Calculated properties

gas-phase reaction SiH2Cl2 + H2O → SiHCl2(OH) + H2 by PBE0-D3(BJ) => ΔH$_{rxn}$ at 298 K -92.0 kJ/mol, entropy change of the reaction at 298 K and 1 bar -24 J/(mol K)
gaseous SiFCl2I, name: dichlorofluoroiodosilane by ωB97X-D3(BJ) => Hirshfeld charge on Si 0.37 e, Hirshfeld charge on F -0.18 e, net charge on each Cl atom from Hirshfeld population analysis -0.08 e, Hirshfeld charge on I -0.02 e
NH$_{2}$/H-terminated AlN(10$\bar{1}$0) (one NH$_{2}$ on each top-layer Al, one H on each top-layer N), surface Al atom (bonded to 4 N; 1.7 Å below the surface's top heavy atom; one of 6 alike) by PBEsol ΔSCF on r2SCAN+rVV10 geometries (remark: its lab check passed, but had no case like this) => Al 2p3/2 CLS relative to the substrate component 0.04 eV
the transition state of the gas-phase insertion Pt(CH3)2(cod) + SiF2 → Pt(SiF2CH3)(CH3)(cod), singlet path; cod: 1,5-cyclooctadiene by ωB97X-D3(BJ) => breaking platinum–carbon bond distance 2.29 angstrom, Mayer bond order (MBO) of the Pt–C bond being broken 0.61, incipient Pt–Si bond distance 2.26 angstrom, Mayer bond order (MBO) of the Pt–Si bond being formed 0.96, incipient Si–C bond distance 2.42 angstrom, Mayer bond order (MBO) of the Si–C bond being formed 0.43
amorphous InGaZnO4 (cooled at 3 K/ps), O atom (neighbours Zn at 1.99 Å (which has 4 O), In at 2.04 Å (4 O), In at 2.10 Å (5 O); 2.31 Å from the defect) at an O vacancy (charge +2; the missing O was bonded to 2 In, 1 Ga and 1 Zn; nearest metals In at 2.3 Å, Zn at 2.4 Å, In at 2.4 Å, Ga at 2.7 Å and Zn at 3.2 Å) by r2SCAN meta-GGA (remark: such values missed their lab check; a learned potential made the glass) => nuclear quadrupole coupling constant C_Q of ¹⁷O 6.91 MHz, η$_{Q}$ 0.20
Hf_Mo in free-standing monolayer 2H-MoSe$_{2}$ by rev-vdW-DF2 (remark: not checked against measurements) => uncharged-defect formation energy (μ_Hf from hcp Hf, μ_Mo from bcc Mo) -0.33 eV
Mo(110) with 8.0 F/nm² on the terrace, etch step *MoOF + *F → MoOF2(g) (the Mo is an adatom, and takes F from the terrace), 1.12 nm² cell by r2SCAN+rVV10 (remark: not checked against measurements; other bonds change too) => reaction energy with the products still adsorbed 0.62 eV
gas-phase reaction ScCp3 + NH3 → ScCp2(NH2) + CpH by CCSD(T)//PBE0-D3(BJ) (remark: not checked against measurements) => ΔH$_{rxn}$ at 298 K 13.7 kJ/mol
ZnO, $\mathrm{Zn_{i}}$-$\mathrm{N_{O}}$ pair, charge +2, spin 1/2, about C1 symmetry, nucleus: Zn with 3 O at 1.88 to 2.04 Å, 1 N at 2.04 Å and 1 Zn at 2.51 Å, 2.04 Å from the atom with the most spin by HSE06 hybrid DFT (remark: the isotropic part lacks core polarization) => ⁶⁷Zn Fermi contact parameter a -16.0 MHz, b(⁶⁷Zn) (hyperfine convention A∥ = a + 2b) 2.13 MHz
amorphous WO3 with 4.1 OH per nm² (a model of tungsten's native oxide), reaction [C4H12NSi]H* + Hf(NMe2)4 → [C4H12NSi]Hf(NMe2)3* + HNMe2 (Hf(NMe2)4 = tetrakis(dimethylamido)hafnium) at a full inhibitor layer of bis(dimethylamino)dimethylsilane (bound by SiMe2(NMe2)2 + 2 H* → SiC4H13N* + C2H7N; 2.0 per nm²), 1.46 nm² cell, gas at 10 Pa by transition-state theory on ωB97M-V//r2SCAN+rVV10 (remark: not checked against measurements; a structure isn't fully relaxed; from a constrained structure, not a true saddle; one patch of a glass that a learned potential made; other bonds change too; the reference layer relaxed to a lower form; with estimated vibrations) => log10(net TOF / s⁻¹) at 150 °C, without competing reactions -14.7, log10(net TOF / s⁻¹) at 250 °C, without competing reactions -13.0, log10(net TOF / s⁻¹) at 350 °C, without competing reactions -11.8
SiH$_{4}$ adsorbed on Cl-precovered Rh(111) with 7.0 Cl atoms per nm², 1.01 nm² cell by optB88-vdW//rev-vdW-DF2 (remark: the same calculation in rev-vdW-DF2 missed its lab check on clean surfaces; an adsorbed state may be short-lived; it may split as it lands) => ΔE$_{ads}$ (negative for stable adsorption) -0.95 eV
α-quartz SiO2(0001) with 9.7 F per nm², etch step (*O)SiF3 + HF(g) → *OH + SiF4(g) (HF breaking the last Si-O back bond; once the site has reacted with 1 HF), 1.44 nm² cell by transition-state theory on rev-vdW-DF2//r2SCAN+rVV10 (remark: r2SCAN+rVV10 missed its lab check on barriers) => log10 of the elementary-step rate per free surface site in s⁻¹ from the gas at p = 1 Torr and T = 25 °C -11.1, log10 of the elementary-step rate per free surface site in s⁻¹ from the gas at p = 1 Torr and T = 250 °C -5.6, log10 of the elementary-step rate per free surface site in s⁻¹ from the gas at p = 1 Torr and T = 600 °C -2.5, log10 of the rate constant in s⁻¹ for reaction from the adsorbed state at 25 °C -5.3, log10 of the rate constant in s⁻¹ for reaction from the adsorbed state at 250 °C 1.6
hexagonal La$_{2}$O$_{3}$, $\mathrm{V_{La}}$, charge -2, spin 1/2, about Cs symmetry, nucleus: La with 7 O at 2.30 to 2.96 Å, 2.86 Å from the atom with the most spin, mean of 2 alike by HSE06 hybrid DFT (remark: this charge is never the stable one; the state is in doubt; the isotropic part lacks core polarization) => smallest-magnitude principal value of the ¹³⁹La hyperfine tensor -22.3 MHz, intermediate-magnitude principal value of the ¹³⁹La hyperfine tensor -23.1 MHz, largest-magnitude principal value of the ¹³⁹La hyperfine tensor -29.1 MHz
amorphous ternary oxide containing indium and zinc in a mole ratio of 1 to 3, O atom (bonded to 2 In and 2 Zn; 3.09 Å from the defect) at interstitial H (charge -1; as H on metal; nearest metals Zn at 1.7 Å, Zn at 1.8 Å, In at 2.7 Å, Zn at 2.7 Å and Zn at 2.9 Å) by r2SCAN meta-GGA (remark: not checked against measurements; a learned potential made the glass; usually not the lowest form at this charge; without the cell's charged background, about 0.2 eV higher per unit of positive charge; with the core hole its sign may differ) => initial-state O 1s core-level binding energy shift relative to the O average in the defect-free film 0.41 eV, initial-state chemical shift of the O 1s XPS binding energy from the same atom's defect-free value 0.19 eV
gas-phase ion-pair formation e⁻ + SiHMe2Cl → SiHMe2⁺ + Cl⁻ + e⁻ by r2SCAN-D4//ωB97X-D3(BJ) (remark: not checked against measurements) => reaction threshold energy from thermochemistry at 0 K 8.10 eV
diamond cubic Si in Fd-3m, Pt on Si's site next to Sn on Si's site, net spin 0 μB at charge +2 and 1 μB at charge +1 by HSE06 hybrid DFT (remark: such values missed their lab check) => Franck–Condon energy E$_{FC}$ in final charge state +2, from the ground-state geometry of initial charge state +1 0.13 eV, mean number of phonons emitted (Huang–Rhys factor) on relaxing in charge state +2 from the charge +1 geometry 9.6, ħΩ (charge +2, +2/+1 configuration coordinate) 13 meV, Franck–Condon energy E$_{FC}$ in final charge state +1, from the ground-state geometry of initial charge state +2 0.14 eV, mean number of phonons emitted (Huang–Rhys factor) on relaxing in charge state +1 from the charge +2 geometry 11, ħΩ (charge +1, +2/+1 configuration coordinate) 14 meV
gas-phase dissociation SeH(NEtMe) → Se(NEtMe) + H by CCSD(T)//ωB97X-D3(BJ) (remark: not checked against measurements) => bond cleavage energy at 0 K 2.76 eV
clean (111) surface of iridium, C atom (in C14H17Ru; bonded to 3 H and C; 4.9 Å above the adsorbate-free surface's top heavy atom) of reacted Ru(EtCp)2 (split into C14H17Ru (on Ir) and H (on Ir)), coverage 0.98 per nm² by PBEsol ΔSCF on r2SCAN+rVV10 geometries (remark: not checked against measurements; other products may be lower; the hole is probably overscreened in this small cell; a charge-transfer final state, so the main line may lie higher) => core-level C 1s binding-energy shift (relative to C bonded to 3 H and C in gaseous Ru(EtCp)2, after adding the adsorbate-free surface's work function) 0.70 eV
S substituting for Ni at the metastable form of the coincidence interface of Si-terminated NiSi2(111) with O-terminated α-quartz SiO2(0001), one solute atom per 0.88 nm², matched at 7:4 surface cells, rotated by 19.1°, SiO2 strained by 2.4% and 2.4% by RPBE (remark: the same calculation in r2SCAN missed its lab check; an idealized interface, with no sites tried inside the SiO2; the partner has distorted; the clean interface may be only metastable; the fracture surfaces are metastable; the conductor would break within itself first; the bare oxygen-rich face may have a lower form) => Rice-Wang change in work of separation per solute atom, solute on the NiSi$_{2}$ fracture surface (negative if embrittling) -1.69 eV
the gas-phase dissociation PCl5 → PCl4 + Cl by r2SCAN-D4//ωB97X-D3(BJ) (remark: not checked against measurements) => bond cleavage energy at 0 K 2.21 eV
gas-phase oxidative-addition pathway from Mo(CO)₅ + SiH₂Cl₂ to MoH(SiHCl₂)(CO)₅ by PBE0-D3(BJ)//ωB97X-D3(BJ) (remark: the same calculation in ωB97M-V missed its lab check on transition metals' reaction enthalpies; the bond is only partly broken in the product) => Δ$_{r}$H(298 K) -81.5 kJ/mol
amorphous HfO2 with 6.7 OH per nm², reaction Hf(NMe2)4 → HfC8H24N4(H)* (in which the surface's O-H bond parts, with what it took from the surface in brackets; Hf(NMe2)4 = tetrakis(dimethylamido)hafnium) at a full inhibitor layer of trimethoxy(phenyl)silane (bound by SiPh(OMe)3 + H* → SiC8H11O2* + CH4O; 2.5 per nm²), less one molecule per cell,, 1.19 nm² cell by r2SCAN+rVV10 (remark: one patch of a glass that a learned potential made; the reference layer relaxed to a lower form) => Bader charge of the reacting O atom at the transition state -1.33 e, Bader charge of the reacting H atom at the transition state 0.55 e, Bader charge of the reacting N atom at the transition state -1.23 e
cyclo[CH2CH2CHCHCH] adsorbed on Al-terminated γ-TiAl(110) by RPBE//rev-vdW-DF2 (remark: the same calculation in rev-vdW-DF2 missed its lab check) => ΔE$_{f}$ [CH$_{4}$(g)/H$_{2}$(g) reference] 6.09 eV
gas-phase ion-pair formation e⁻ + iPr-fmd → (CH3)2CHNCHNC(CH3)2⁺ + H⁻ + e⁻, parent molecule: the neutral radical of the N,N'-diisopropylformamidinato ligand by ωB97M-V//ωB97X-D3(BJ) (remark: not checked against measurements) => reaction threshold energy from thermochemistry at 0 K 8.73 eV